Simulation summary

[DFT (LDA)] half-Heusler TaFeSb in F-43m, -1% biaxial strain in the (001) plane (remark: doubtful): average electron effective mass = 0.31 m_0